Computed values

| compound | space group | system | functional | remark | result |
|---|---|---|---|---|---|
| low quartz (silica) | - | vacant oxygen site, charge 0, atom: Si with 3 O at 1.63 to 1.64 Å and 1 Si at 2.41 Å, 1.4 Å from the defect | r2SCAN meta-GGA | the vacancy's electrons may be shared out unevenly | ground-state Bader charge of Si 2.43 e; change in Si Bader charge relative to the perfect crystal -0.80 e |
| bare Si(100) slab with p(2×2) dimer buckling | - | surface Si atom (bonded to 3 Si, and to Sn of the adsorbate; 0.3 Å below the adsorbate-free surface's top heavy atom) beside reacted SnCl4 (split into Cl2Sn (on Si) and 2 × Cl (on Si)), surface coverage 0.85 nm⁻² | r²SCAN on r²SCAN+rVV10 geometries | other products may be lower | ground-state Bader charge of Si -0.14 e; QTAIM charge of Si in the presence of the core hole, including the hole's charge -1.28 e |
| beta-silicon nitride | P6_3/m, no. 176 | defect pair of phosphorus incorporated on the silicon sublattice and phosphorus incorporated on the silicon sublattice, in the q = -2 charge state | r2SCAN meta-GGA | - | Bader charge of one Si atom 3.0 Å from the defect center 3.08 e; average Bader charge of 2 Si atoms 3.1 Å from the defect center 3.08 e; Bader charge of one Si atom 3.3 Å from the defect center 3.02 e; Bader charge of one Si atom 3.5 Å from the defect center 3.08 e; average Bader charge of 2 N atoms 3.5 Å from the defect center -2.31 e; Bader charge of one N atom 3.7 Å from the defect center -2.25 e |